Crystal & System & Functional & Remark & Isotropic hyperfine constant A$_{iso}$ of ²³Na [MHz] & ²³Na axial hyperfine parameter b (with A∥ = a + 2b) [MHz] \\
\hline
Si & sodium–gold complex (Na$_{i}$–Au$_{Si}$), charge +1, spin 1/2, about Cs symmetry, nucleus: Na with 9 Si at 2.52 to 2.84 Å and 1 Au at 2.68 Å, part of the defect, 4.47 Å from the atom with the most spin & r²SCAN on HSE06 geometries & the ground state is unsure; the isotropic part lacks core polarization & 1.34 & 0.61 \\
zinc oxide (ZnO) & sodium–nitrogen complex (Na$_{Zn}$–N$_{O}$), charge -1, spin 1/2, about C3v symmetry, nucleus: Na with 3 O at 2.16 to 2.17 Å and 1 N at 2.30 Å, part of the defect, 2.3 Å from the atom with the most spin & r²SCAN on HSE06 geometries & the isotropic part lacks core polarization & 31.6 & 9.02 \\